{"compound": "AlPt4Mg2Si3", "space_group": "P-4m2", "method": "r2SCAN", "volume-normalized absorption cross section of a small nanosphere in water (400–700 nm) [μm²/μm³]": 21, "volume-normalized absorption cross section of a small nanosphere in water (700–1350 nm) [μm²/μm³]": 5.4}
{"compound": "CoI2·2H2O", "space_group": "P-1", "method": "r²SCAN+U+rVV10", "cell volume per atom [Å^3/atom]": 16.3}
{"compound": "GaRhCoMn", "space_group": "F-43m", "method": "r2SCAN", "average Bader volume of Mn [Å³]": 10.3, "average Bader volume of Co [Å³]": 12.2, "average Bader volume of Rh [Å³]": 17.1, "average Bader volume of Ga [Å³]": 11.8}
{"compound": "Bi2Ga2Y5", "space_group": "Cmce", "method": "r²SCAN+rVV10", "elastic stiffness C11 [GPa]": 126, "elastic stiffness C12 [GPa]": 36.2, "elastic stiffness C13 [GPa]": 34.5, "elastic stiffness C22 [GPa]": 128, "elastic stiffness C23 [GPa]": 31.7, "elastic stiffness C33 [GPa]": 125}
{"compound": "V3MgO7", "space_group": "Pnma", "method": "r²SCAN+U", "DOS effective mass md* of the conduction band [m0]": 20, "effective DOS Nc (T = 300 K) [cm^-3]": 2.2e+21, "energy offset of the next same-spin conduction band [eV]": 0.00, "mdh* [m0]": 24, "valence band effective density of states Nv at 300 K [cm^-3]": 2.9e+21, "splitting between the top valence band and the next same-spin band [eV]": 0.00}
{"compound": "Y3P2Se", "space_group": "P-3m1", "method": "r2SCAN", "Fermi-level density of states [per eV per atom]": 0.21}
{"compound": "Pt3Pd3Ti2", "space_group": "P63/mmc", "method": "r2SCAN", "Drude plasma energy ħΩ_p [eV]": 2.52, "Fermi-surface rms average of vF [×10⁵ m/s]": 3.88, "ρ0λ product [×10⁻¹⁶ Ω m²]": 33.1, "lowest plasma frequency ωp [eV]": 2.23, "ħω_p (max) [eV]": 3.02, "ρ0λ along the best axis [×10⁻¹⁶ Ω m²]": 21.7}
{"compound": "Ni8MgLaB2", "space_group": "P6/mmm", "method": "r2SCAN", "bare Drude plasma energy [eV]": 2.87, "minimum unscreened plasma energy over polarizations [eV]": 2.11, "lowest plasmon energy [eV]": 12.21, "−Re(ε)/Im(ε) at a wavelength of 633 nm": 0.27, "solar-weighted absorptance of an optically thick sample [%]": 38, "luminous transmittance of a 10 nm thick film [%]": 24}
{"compound": "LaCo2PN", "space_group": "Cmcm", "method": "r2SCAN", "Fermi-level density of states [per eV per atom]": 0.59}
{"compound": "Ir2Mg2Ba", "space_group": "I4/mmm", "method": "r2SCAN", "DOS at the Fermi level (SOC included) [per eV per atom]": 0.20}
{"compound": "La4SiSeS2", "space_group": "P2/m", "method": "r²SCAN+rVV10", "La–S nearest-neighbor distance [Å]": 2.97, "La–Si nearest-neighbor distance [Å]": 2.99, "La–Se nearest-neighbor distance [Å]": 3.05}
{"compound": "NaCeCuTe3", "space_group": "Cmcm", "method": "HSE06", "calculated band-gap energy [eV]": 1.13}
{"compound": "NaLiSi2O5·2H2O", "space_group": "C2/c", "method": "r²SCAN shifted to the HSE06 gap", "direct absorption onset at α = 1 μm⁻¹ [eV]": 7.29, "calculated onset energy in excess of the band gap Eg [eV]": 0.39, "direct absorption onset at α = 10 μm⁻¹ [eV]": 8.54, "direct contribution to the absorption coefficient at 589 nm [per μm]": 0.00, "photovoltaic efficiency limit of a 0.5 μm film from direct optical transitions [%]": 0.0}
{"compound": "Sn3CuPt4Ca2", "space_group": "P-4m2", "method": "r2SCAN", "Fermi-level density of states [per eV per atom]": 0.50}
{"compound": "Zr8Bi2S", "space_group": "C2/m", "method": "r2SCAN", "elastic stiffness C11 [GPa]": 172, "elastic stiffness C12 [GPa]": 66.7, "elastic stiffness C13 [GPa]": 68.7, "elastic stiffness C22 [GPa]": 160, "elastic stiffness C23 [GPa]": 97.6, "elastic stiffness C33 [GPa]": 149}
{"compound": "Zn3Cu2Sr", "space_group": "P6/mmm", "method": "r2SCAN", "calculated band-gap energy [eV]": 0.00}